DFT results

formula	symmetry	system	method	formation energy [eV]
Hg2Zn4S5Se	P3m1	neutral Zn vacancy (site 2 of 4), 36-atom cell, from the pure elements	DFT-PBEsol	3.06